{"compound": "ruthenium atom replacing aluminum at the Σ3 [1-10](112) symmetric tilt grain boundary in RhAl of CsCl type", "system": "solute at the Al site with the most free volume, 1 atom per 0.87 nm²", "method": "r2SCAN", "remark": "not checked against measurements; a lower, rearranged form isn't counted", "E_seg relative to a substitutional site in bulk RhAl (negative if bound) [eV]": -0.15}